Relaxed structures from a DFT study of Al on Mg's site next to Li on Mg's site in MgO (Fm-3m)

They can include metastable forms and reference structures, such as a clean host or a free molecule. Learned potentials proposed many of the starting structures, and made any amorphous part.

A periodic cell (AlLiMg78O80, charge +1, net moment 1 μB), relaxed in HSEsol:
160
Lattice="4.1752 8.3503 -8.3503 8.3503 8.3503 4.1752 8.3503 -8.3503 4.1752" pbc="T T T"
Mg 4.172 6.262 -6.253
O 6.257 6.266 -6.26
Mg 8.352 6.267 -6.26
Mg 6.266 8.359 -6.252
O 8.359 2.078 -4.174
Mg 10.433 2.094 -4.178
Mg 4.172 4.175 -4.17
O 6.262 4.175 -4.175
Mg 8.349 4.177 -4.175
O 10.448 4.164 -4.177
O 4.176 6.277 -4.185
Mg 6.264 6.262 -4.171
O 8.349 6.264 -4.178
Mg 10.437 6.265 -4.179
Mg 12.523 8.348 -4.175
O 6.25 8.354 -4.184
Mg 8.35 8.354 -4.178
O 10.435 8.354 -4.183
O 8.351 10.441 -4.178
Mg 10.437 10.439 -4.176
O 10.455 12.54 -4.18
Mg 12.525 12.519 -4.174
O 12.521 0.001 -2.211
Mg 6.267 0.004 -2.086
O 8.364 0.003 -2.098
Mg 10.436 0 -2.087
O 2.082 2.142 -2.083
Mg 4.148 2.078 -2.089
O 6.261 2.087 -2.085
Mg 8.348 2.092 -2.086
O 10.442 2.089 -2.089
Mg 12.529 2.093 -2.085
O 14.606 2.088 -2.09
O 4.18 4.184 -2.085
Mg 6.258 4.174 -2.086
O 8.353 4.179 -2.084
Mg 10.436 4.177 -2.093
O 12.52 4.166 -2.097
Mg 14.613 4.174 -2.089
O 16.699 4.176 -2.086
O 6.265 6.266 -2.085
Mg 8.347 6.269 -2.091
O 10.435 6.258 -2.096
Mg 12.526 6.269 -2.09
O 14.611 6.263 -2.083
Mg 16.696 6.262 -2.088
Mg 14.603 8.35 -2.08
Mg 6.27 8.35 -2.081
O 8.346 8.352 -2.091
Mg 10.435 8.355 -2.096
O 12.521 8.351 -2.087
O 16.707 8.354 -2.072
Mg 8.354 10.436 -2.084
O 10.439 10.441 -2.088
Mg 12.52 10.435 -2.082
O 14.611 10.447 -2.092
Mg 16.698 10.443 -2.087
Mg 10.437 12.523 -2.082
O 12.53 12.54 -2.104
Mg 14.613 12.53 -2.078
O 10.439 -4.168 -0.006
Mg 6.266 -2.082 0.002
O 8.353 -2.086 -0.001
Mg 10.437 -2.091 0
O 1.951 -0.003 0.031
Mg 4.157 0.005 -0.026
O 6.266 0.001 -0.002
Mg 8.351 -0.003 -0.001
O 10.452 -0.002 -0.012
Mg 12.527 -0.002 0.017
Mg 2.093 2.083 -0.023
O 4.163 2.078 -0.001
Mg 6.258 2.086 -0.004
O 8.357 2.093 0.005
Mg 10.437 2.073 -0.01
O 12.522 2.078 -0.006
Mg 14.617 2.092 0
Mg 4.17 4.175 -0.002
O 6.267 4.177 0.007
Mg 8.348 4.183 -0.002
O 10.438 4.186 0.019
Mg 12.528 4.179 -0.004
O 14.609 4.178 0.002
Mg 16.7 4.176 0
Mg 6.257 6.266 -0.002
O 8.355 6.277 0.019
Mg 10.438 6.287 -0.038
O 12.516 6.26 0.005
Mg 14.612 6.267 -0.002
O 16.71 6.276 0.001
Mg 18.779 6.262 0.003
O 10.425 8.337 -0.015
Mg 8.375 8.356 0.017
Mg 12.494 8.352 0.027
O 14.608 8.351 0.002
Mg 16.682 8.353 0.002
O 18.912 8.352 0.005
Mg 10.439 10.427 0.025
O 12.522 10.44 0.001
Mg 14.604 10.437 0.005
Mg 6.263 -4.176 2.085
O 8.343 -4.179 2.099
Mg 10.439 -4.169 2.087
O 6.258 -2.087 2.085
Mg 8.349 -2.087 2.087
O 10.439 -2.086 2.088
Mg 12.527 -2.088 2.091
O 4.163 0.002 2.072
Mg 6.258 0 2.081
O 8.352 -0.002 2.085
Mg 10.439 -0.012 2.091
O 12.53 -0.002 2.093
Mg 4.171 2.089 2.084
O 6.268 2.097 2.085
Mg 8.343 2.069 2.086
O 10.439 2.065 2.087
Mg 12.537 2.072 2.091
O 14.61 2.09 2.089
Mg 10.448 4.066 2.08
Mg 6.253 4.18 2.085
O 8.381 4.211 2.099
O 12.506 4.184 2.087
Mg 14.62 4.176 2.089
O 16.704 4.174 2.086
O 6.259 6.266 2.093
Mg 8.314 6.297 2.081
O 10.434 6.253 2.089
Mg 12.562 6.284 2.085
O 14.621 6.26 2.088
Mg 16.703 6.26 2.09
O 18.794 6.267 2.08
O 12.536 8.335 2.098
Li 10.441 8.534 2.08
O 8.318 8.348 2.223
O 10.426 4.209 4.146
Al 8.375 8.357 4.149
O 8.349 -6.388 4.175
Mg 8.352 -4.158 4.171
O 10.423 -4.179 4.182
O 8.348 -2.085 4.175
Mg 10.437 -2.087 4.178
O 12.524 -2.086 4.18
O 10.439 -0.002 4.181
Mg 12.525 -0.002 4.181
O 14.624 0.002 4.189
O 8.355 2.094 4.169
Mg 10.437 2.069 4.184
O 12.519 2.093 4.175
Mg 14.615 2.09 4.18
O 16.7 2.078 4.187
Mg 12.528 4.182 4.176
O 14.609 4.179 4.172
Mg 16.704 4.174 4.178
Mg 10.444 6.295 4.21
O 12.506 6.276 4.168
O 8.356 6.39 4.169
Mg 14.6 0.009 6.26
O 14.613 2.089 6.267
Mg 16.723 2.083 6.256
O 12.52 4.179 6.259

A periodic cell (AlLiMg78O80), relaxed in HSEsol:
160
Lattice="4.1752 8.3503 -8.3503 8.3503 8.3503 4.1752 8.3503 -8.3503 4.1752" pbc="T T T"
Mg 4.178 6.259 -6.26
O 6.256 6.263 -6.264
Mg 6.265 8.35 -6.26
O 12.523 1.963 -4.173
O 8.36 2.077 -4.174
Mg 10.435 2.091 -4.178
Mg 4.171 4.171 -4.172
O 6.262 4.175 -4.177
Mg 8.349 4.176 -4.174
O 10.449 4.164 -4.175
O 4.175 6.276 -4.185
Mg 6.264 6.26 -4.175
O 8.349 6.262 -4.178
Mg 10.436 6.264 -4.175
O 6.249 8.35 -4.186
Mg 8.349 8.35 -4.178
O 10.434 8.35 -4.181
Mg 12.523 8.35 -4.173
O 8.349 10.439 -4.178
Mg 10.436 10.436 -4.175
O 10.449 12.537 -4.175
O 12.523 14.738 -4.173
O 12.517 0 -2.206
O 8.363 0 -2.098
Mg 10.436 0 -2.086
O 2.083 2.14 -2.084
Mg 4.142 2.059 -2.091
O 6.267 2.092 -2.087
Mg 8.348 2.091 -2.085
O 10.441 2.084 -2.092
Mg 12.528 2.091 -2.085
O 14.607 2.087 -2.089
O 4.179 4.183 -2.087
Mg 6.258 4.171 -2.086
O 8.35 4.177 -2.088
Mg 10.436 4.181 -2.082
O 12.524 4.163 -2.1
Mg 14.612 4.172 -2.089
O 6.263 6.265 -2.087
Mg 8.354 6.267 -2.083
O 10.436 6.257 -2.093
Mg 12.519 6.269 -2.082
O 14.613 6.262 -2.085
Mg 6.27 8.35 -2.08
O 8.342 8.35 -2.095
Mg 10.436 8.35 -2.085
O 12.526 8.35 -2.091
Mg 14.603 8.35 -2.08
O 16.71 8.35 -2.073
Mg 8.354 10.434 -2.083
O 10.436 10.444 -2.093
Mg 12.519 10.432 -2.082
O 14.613 10.439 -2.085
Mg 10.436 12.52 -2.082
O 12.524 12.537 -2.1
Mg 14.612 12.529 -2.089
O 10.437 -4.168 -0.005
Mg 6.258 -2.084 -0.005
O 8.352 -2.087 0.001
Mg 10.436 -2.091 -0.001
O 1.949 0 0.045
Mg 4.154 0 -0.035
O 6.269 0 0.003
Mg 8.349 0 0
O 10.451 0 -0.009
Mg 12.526 0 0.015
Mg 2.093 2.068 -0.034
O 4.163 2.077 0.001
Mg 6.258 2.084 -0.005
O 8.352 2.087 0.001
Mg 10.436 2.091 -0.001
O 12.525 2.074 -0.01
Mg 14.615 2.091 0
Mg 4.171 4.171 -0.004
O 6.262 4.174 0.002
Mg 8.353 4.18 0.004
O 10.437 4.169 -0.005
Mg 12.521 4.18 0.004
O 14.612 4.176 -0.002
Mg 16.7 4.175 0.001
Mg 6.265 6.263 0.006
O 8.347 6.274 0.011
Mg 10.439 6.292 0.031
O 12.524 6.259 -0.003
Mg 14.604 6.266 0.005
O 16.711 6.274 0.001
Mg 18.785 6.26 -0.003
Mg 8.383 8.35 0.021
O 10.426 8.35 -0.042
Mg 12.49 8.35 0.031
O 14.614 8.35 -0.002
Mg 16.683 8.35 0.002
O 18.906 8.35 0.008
Mg 10.439 10.409 0.031
O 12.524 10.442 -0.003
Mg 14.604 10.435 0.005
O 4.175 -4.174 2.088
Mg 6.264 -4.178 2.085
O 8.344 -4.18 2.1
Mg 10.44 -4.176 2.086
Mg 4.17 -2.086 2.083
O 6.26 -2.088 2.087
Mg 8.348 -2.086 2.087
O 10.438 -2.085 2.088
Mg 12.527 -2.089 2.091
O 4.163 0 2.073
Mg 6.257 0 2.08
O 8.353 0 2.086
Mg 10.438 0 2.092
O 12.528 0 2.092
Mg 4.17 2.086 2.083
O 6.26 2.088 2.087
Mg 8.348 2.087 2.087
O 10.438 2.085 2.088
Mg 12.527 2.089 2.092
O 14.613 2.086 2.089
O 4.175 4.175 2.088
Mg 6.264 4.178 2.085
O 8.344 4.18 2.1
Mg 10.44 4.176 2.086
O 12.529 4.168 2.088
Mg 14.608 4.179 2.089
O 16.7 4.173 2.087
O 10.433 6.21 2.091
O 6.263 6.263 2.094
Mg 8.383 6.282 2.082
Mg 12.493 6.291 2.084
O 14.617 6.259 2.088
Mg 16.699 6.259 2.09
O 18.792 6.266 2.083
Li 10.456 8.35 2.068
O 12.564 8.35 2.096
Mg 14.606 8.35 2.087
O 8.304 8.35 2.226
Mg 10.443 6.282 4.142
Al 8.381 8.35 4.144
Mg 8.353 -4.161 4.173
O 10.425 -4.18 4.181
O 8.349 -2.086 4.175
Mg 10.436 -2.086 4.179
O 12.525 -2.086 4.179
O 10.441 0 4.179
Mg 12.526 0 4.18
O 14.624 0 4.188
O 8.349 2.086 4.175
Mg 10.436 2.087 4.179
O 12.525 2.087 4.179
Mg 14.616 2.087 4.181
O 16.697 2.077 4.186
Mg 8.353 4.162 4.173
O 10.425 4.18 4.181
Mg 12.521 4.18 4.171
O 14.612 4.176 4.177
Mg 16.703 4.171 4.18
O 12.514 6.274 4.176
Mg 12.524 -2.09 6.263
Mg 14.609 0 6.261
Mg 12.524 2.091 6.263
O 14.613 2.088 6.269
Mg 16.733 2.068 6.257
